DFT results

Ba5Ag2In (space group I4/mcm, #140) / r²SCAN / occupation n_5p per In atom 3.5 / indium 5p band centre (filled states only, Fermi level at zero) -0.82 eV
HfNi6Si4 (space group P-6m2, #187) / r²SCAN (remark: metallic, and in good metals electrons carry most of the heat) / K/G 2.46 / longitudinal wave speed cL 6.27 km s⁻¹ / sound velocity vT (shear mode) 3.22 km s⁻¹ / vm 3.60 km s⁻¹ / Debye temperature 469 K / minimum lattice thermal conductivity 1.4 W/m·K